| Compound | Symmetry | Case | Method | Calculated bandgap energy [eV] | lab value |
|---|---|---|---|---|---|
| cadmium sulfide | P63mc | - | PBE0 | 2.71 | CdS (β): band gap 2.5 eV (single crystal) |
| InGaAl2O6 | Pm | - | LDA | 2.46 | - |
| HfO6SrTi2 | R32 | - | LDA | 0.00 | - |
| PtSSe5Sn2 | - | sheet | PBE0@PBE | 2.37 | - |
| CoIrSi2 | P21 | +2.4% uniaxial strain along [001], other dimensions held | PBEsol | 0.00 | - |
| AgLi7O4 | Cm | on the lattice of NaLi7O4 | HSEsol | 3.67 | - |
| MgO2Pb | P4mm | on the lattice of MgSnO2 | PBEsol | 1.94 | - |
| CdS3SeZn3 | Cm | +1.6% biaxial strain in the (001) plane, other dimensions held | PBE0@PBE | 3.07 | - |
| ordered Hf0.25Ti0.75N | C2/m | +4.5% biaxial strain in the (001) plane | revTPSS | 0.00 | - |
| ordered Ga0.2Al0.8P | Cm | +2% biaxial strain in the (001) plane | PBE0@PBE | 2.68 | - |
| Ag3Li3Sn2 | Pmm2 | -4.5% biaxial strain in the (001) plane, other dimensions held | PBE | 0.00 | - |
| C14 Mn2Ta | - | +1.6% biaxial strain in the (0001) plane | PBE | 0.00 | - |
| MgO2Sn | Imma | - | HSE06@PBE | 2.27 | - |
| ClH2Y | P6/mmm | - | PBE0 | 1.86 | - |
| InAlN2 | P3m1 | - | PBE0@PBE | 2.38 | Al0.5In0.5N (alloy, wurtzite, P63mc): optical gap 2.56 eV (film, sputtered on sapphire, degenerate n-type 10^20-10^21 cm-3, Burstein-Moss shifted) |
| HfSSe | P3m1 | at 0.5 GPa | PBE0 | 2.07 | - |
| NiCdZn2 | P4/mmm | - | PBE | 0.00 | - |
| barium iodide | Fm-3m | - | GW (G₀W₀@PBE) | 5.46 | - |
| HfO3Sn | R-3 | -1.5% biaxial strain in the (0001) plane | r2SCAN | 2.46 | - |
| ordered Sc0.5In0.5N | R-3m | +2% biaxial strain in the (0001) plane | HSE06 | 2.28 | - |
| Ga3AlN3As | P3m1 | - | vdW-DF-C09 | 0.00 | - |
| indium(I) iodide | - | sheet, -0.8% biaxial strain in its plane | HSEsol | 2.52 | - |
| Cd6S3Se2Te | Cm | - | r2SCAN | 0.90 | - |
| C2Ge2Si3Sn | Pmm2 | - | PW91 | 0.00 | - |